Computed values

clean Cu(111), (ethylcyclopentadienyl)(pyrrolyl)ruthenium adsorbed on a full inhibitor layer of aniline (bound by aniline → C6H6N* + ½ H2; 5.4 per nm²), less one molecule per cell,, 1.48 nm² of surface per supercell
functional: r²SCAN+rVV10
shortest distance from the molecule's Ru to an inhibitor's H: 3.11 Å
z(Ru, precursor) − z(top heavy atom, undisturbed layer): 3.4 Å
Q_Bader(adsorbate): 0.01 e